{"formula": "TaSi₂/Si(111) Schottky junction, with segregated Sb", "xc": "r²SCAN with HSE06 band edges", "remark": "this method failed its lab check", "φBn [eV]": 0.36, "φBp [eV]": 0.76}
{"formula": "Ba₀.₅Sr₀.₅TiO₃/SrTiO₃ heterojunction, (001) orientation, at the in-plane lattice constant of Ba₀.₅Sr₀.₅TiO₃", "xc": "a dielectric-dependent hybrid + SOC", "remark": "this method failed a lab check: barrier for electrons", "electron barrier from Ba₀.₅Sr₀.₅TiO₃ into SrTiO₃ [eV]": 0.095}
{"formula": "P4₂/nmc ZrO₂(100) (distorted by relaxation) on top of P4₂/mnm RuO₂(100)", "xc": "r²SCAN+rVV10", "remark": "this method missed its lab check", "bulk static εzz of the film material (z along the film normal)": 65.0, "bulk electronic dielectric constant of the film material normal to the interface": 5.29}
{"formula": "I-43d Sc₄C₃(100) with an I4₁md TaP(001) overlayer", "xc": "r²SCAN+rVV10 with HSE06 band edges", "remark": "this method failed a lab check: a barrier's change between two metals on one substrate", "φBn [eV]": 0.74, "φBp [eV]": 0.23}
{"formula": "amorphous Si0.9B0.1O1.42N0.35 on GaN", "xc": "dielectric-dependent PBE0", "remark": "a learned potential made the glass", "computed band gap of the dielectric [eV]": 7.798}
{"formula": "Y/GaP(001) Schottky junction", "xc": "r²SCAN with HSE06 band edges", "remark": "this method failed a lab check: a barrier's change between two contacts on one III–V crystal; this method failed a lab check: a barrier's change between two nitrides or other such compounds on Si or Ge", "φBn [eV]": 0.79, "φBp [eV]": 1.44}
{"formula": "InGaAs (In fraction 0.25)/GaAsSb (Sb fraction 0.5) heterojunction, (001) orientation, at the in-plane lattice constant of GaAs₀.₅Sb₀.₅", "xc": "HSE06 + SOC", "electron barrier from In₀.₂₅Ga₀.₇₅As into GaAs₀.₅Sb₀.₅ [eV]": 0.406, "hole barrier from In₀.₂₅Ga₀.₇₅As into GaAs₀.₅Sb₀.₅ [eV]": -0.273, "computed energy gap of In₀.₂₅Ga₀.₇₅As [eV]": 0.620, "computed energy gap of GaAs₀.₅Sb₀.₅ [eV]": 0.754}
{"formula": "a-Hf₀.₈Zn₀.₂O₁.₈/GaN interface", "xc": "DFT-r2SCAN", "remark": "a learned potential made the glass", "density of the insulating layer [g cm⁻³]": 8.509, "insulator ε∞": 4.063}